* Zn2AuY3 (P-3m1): DFT (r2SCAN) bulk elastic modulus 75 GPa